DFT results

With WC, we obtain for BaRhIrSn2 (P4/nmm) an average DOS within approximately ±0.4 eV of the Fermi level of 0.685 states/eV per atom.
With DFT (LDA), we obtain for the Mg_{Zn} defect (site 3 of 3) in YZn12 (C2/m, monoclinic) (1 in 24) an average DOS within approximately ±0.4 eV of the Fermi level of 0.233 states/eV per atom.
Calculations on the Li_{Mg} defect in MgPt3 (Cmmm, orthorhombic) (1 in 8) with OFR2 yield an average DOS within approximately ±0.4 eV of the Fermi level of 0.675 states/eV per atom.
Calculations on ordered Hf0.2Ti0.8C (C2/m, monoclinic) with EV93 yield an average DOS within approximately ±0.4 eV of the Fermi level of 0.152 states/eV per atom.
Calculations on the V_{La}^0 defect in LaNb2Al4 (I4/mmm, tetragonal) (28-atom cell) with TM yield an average DOS within approximately ±0.4 eV of the Fermi level of 0.698 states/eV per atom.
With r²SCAN+rVV10, we obtain for the V_{Fe}^0 defect (site 1 of 5) in Fe7NiB4 (Amm2, orthorhombic) (36-atom cell) an average DOS within approximately ±0.4 eV of the Fermi level of 0.439 states/eV per atom, a spin polarization near the Fermi level of -40.12 %, a net spin magnetisation per cell of 47.51 Bohr magnetons and a largest local spin magnetic moment μ_spin of 2.709 Bohr magnetons.
With DFT-r2SCAN, we obtain for the V_{Ni}^0 defect (next to 10 Co and 2 Ni) in Co13Ni3 (Amm2, orthorhombic) (32-atom cell) an average DOS within approximately ±0.4 eV of the Fermi level of 0.816 states/eV per atom, a spin polarization near the Fermi level of -68.32 %, a net spin magnetisation per cell of 50.44 Bohr magnetons and a largest local spin magnetic moment μ_spin of 1.940 Bohr magnetons.
Calculations on Ba2Co3O5 (Immm, orthorhombic) with DFT-PBEsol yield an average DOS within approximately ±0.4 eV of the Fermi level of 0.788 states/eV per atom, a spin polarization near the Fermi level of -61.27 % and a largest local spin magnetic moment μ_spin of 2.135 Bohr magnetons.
Calculations on Zr9Mo3PdRh5 (P312, trigonal) (far pair) with HSE03 yield an average DOS within approximately ±0.4 eV of the Fermi level of 0.483 states/eV per atom.
Calculations on Sb substituting for Sn in La2Pt3Sn (P63/mmc) (1 in 6) with DFT-PBEsol yield an average DOS within approximately ±0.4 eV of the Fermi level of 0.691 states/eV per atom.
Calculations on Sc6InGa5 (Immm, orthorhombic) with DFT-PBEsol yield an average DOS within approximately ±0.4 eV of the Fermi level of 0.588 states/eV per atom.
With DFT-HSE06, we obtain for InGaAlSb3 (Amm2, orthorhombic) an average DOS within approximately ±0.4 eV of the Fermi level of 0.274 states/eV per atom.
With DFT-r2SCAN, we obtain for the Ru_{Co} defect (site 1 of 2) in Co2NiCuAl4 (Pmm2, orthorhombic) (1 in 8) an average DOS within approximately ±0.4 eV of the Fermi level of 0.373 states/eV per atom.
Calculations on the Co_{Pd} defect in Y3Pd2Zn (P4/mmm, tetragonal) (1 in 8) with SCAN+rVV10 yield an average DOS within approximately ±0.4 eV of the Fermi level of 0.643 states/eV per atom.
Calculations on Ga substituting for Al in TaCu2Al (P4mm) (1 in 8) with optPBE-vdW yield an average DOS within approximately ±0.4 eV of the Fermi level of 0.387 states/eV per atom.
Calculations on Mo3SnS7Te (P3m1, trigonal) with mBEEF yield an average DOS within approximately ±0.4 eV of the Fermi level of 0.085 states/eV per atom.